First-principles data

| Crystal | Space group | Method | Remark | ΔE_f [eV per atom] |
|---|---|---|---|---|
| Ag₂Y₂Te₃Se | Cm | WC | doubtful: it includes the strain energy of another functional's geometry | -0.98 |